DFT results

| formula | symmetry | case | functional | remark | result |
|---|---|---|---|---|---|
| Sc3AuIn2 intermetallic | #123 | Sn_In defect, 1/8 substitution | PET-OMat-S (machine-learned potential) | - | energy of substitution -0.20 eV |
| In3P2As | #6 | - | HSE | - | calculated largest spacing between adjacent energy levels near the Fermi level 0.992 eV; calculated gap between the highest occupied and lowest unoccupied levels 0.992 eV |
| ScPt2 | Fddd | - | r²SCAN | - | lattice constant a 5.606 Å; b-axis length 5.607 Å; c lattice constant 24.90 Å |
| TiP-type ZrP | - | - | r²SCAN | - | D(E) averaged from about 0.4 eV below to about 0.4 eV above EF 0.311 states/eV per atom |
| Pd3Au7 intermetallic | #12 | Au_Pd^{×} defect (next to 10 Au and 2 Pd), 30-atom simulation cell | r²SCAN+SOC | - | D(E) averaged from about 0.4 eV below to about 0.4 eV above EF 0.354 states/eV per atom |
| Au4Al intermetallic | #65 | - | optB86b-vdW | - | D(E) averaged from about 0.2 eV below to about 0.2 eV above EF 0.289 states/eV per atom |
| hafnium gallium carbide (Hf10Ga6C) | #162 | Hf_Ga^{×} defect, 34-atom simulation cell | r²SCAN | - | mean radial shift ⟨Δr⟩ of the defect's first neighbours (negative if inward) 0.013 Å; greatest distance moved by any host atom 0.195 Å |
| BaGa5 intermetallic | #191 | (11-20) surface, t_film = 9.1 Å | HSE | - | calculated bandgap 0.00 eV |
| MoCu intermetallic | #123 | (110) surface, t_film = 9.1 Å | r²SCAN+rVV10 | doubtful: it includes the strain energy of another functional's geometry | surface formation energy 2.88 J m-2 |
| Ba2SiS4 | P21/m | neutral S-on-Si antisite, 28-atom cell | r²SCANh | - | calculated largest spacing between adjacent energy levels near the Fermi level 2.047 eV; calculated gap between the highest occupied and lowest unoccupied levels 2.047 eV |
| TaPtZn2 intermetallic | #99 | - | BEEF-vdW | - | D(E) averaged from about 0.4 eV below to about 0.4 eV above EF 0.380 states/eV per atom |
| TiMnFePt intermetallic | #216 | (110) surface, t_film = 6.4 Å | GGA-PBEsol | doubtful | average nearest-neighbor distance 2.488 Å; film thickness measured between the outermost atomic centers 4.481 Å; minimum nearest-neighbour distance 2.356 Å |